Simulation summary

crystal  symmetry  system  theory  calculated electronic band gap [eV]
BaSrCa2As2O  I4mm  on the lattice of BaSrCa2Sb2O  HSE06  1.67
ordered Rb$_{0.5}$K$_{0.5}$O  C2/c  uniaxial strain ∥ [001]: +2.25%  PBEsol  2.27